Simulation summary

formula, symmetry, system, theory, volume per atom [A^3/atom]
YScTe2, Pmma, -, r2SCAN, 27.8
IrSbTe, P213, -, r²SCAN+D4, 22.1
CsPdTe, Pnma, -, r2SCAN, 36.9
Li3CrF6, Pna21, -, r²SCAN+U, 9.9
SrCd3O4, R-3m, -, HSE06, 13.9
CuSiB6, P21/c, without spin polarization, HSE06, 8.9
CuZnAuSiTe4, I-4, -, HSE06+D3, 26.7
MgWMo2N6, R3m, -, r²SCANh, 9.4
FeAu2CrO4, R-3m, -, r²SCAN+U, 12.3
Bi12WMo3Te2O36, P1, -, r2SCAN, 13.6
CrFeAl4, Cmmm, -, revTPSS, 13.2
SrPb4Te5, Immm, -, r²SCAN+rVV10, 34.8